Calculated properties

compound	symmetry	system	functional	remark	result
MnZn4Ga8	Immm	-	MACE-MPA-0 (machine-learned potential)	doubtful: the cell and its end members may not have kept one structure	mixing enthalpy with respect to Im-3 MnGa12 and Im-3 MnZn12 -11.95 meV per atom
Pb4SnS5 (100)	I4/m	4.6 Å film	DFT-r2SCAN	-	surface energy γ 0.40 J m-2
Ca5MgTe4S2	C2/m	-	DFT-r2SCAN	-	formation energy per atom -1.88 eV atom⁻¹
Cu2Pd5	C2/m	-	DFT-r2SCAN	-	mean Pd–neighbor distance (12 nearest neighbors) 2.717 Å